With r²SCAN, we obtain for LaHfZrIr$_{2}$ (space group No. 119) a real relative permittivity (n² − k²) at 633 nm of -1.1 and an Im(ε) at 633 nm of 23. With r²SCAN+rVV10, we obtain for Al2Te5 (space group I4/m) a V$_{zz}$(Al) of -0.42 ×10²¹ V/m², a η of the EFG at Al of 0.00, a magnitude of e²qQ/h at the Al site of 1.47 MHz and a highest zero-field quadrupole resonance frequency of the Al nuclei of 0.442 MHz.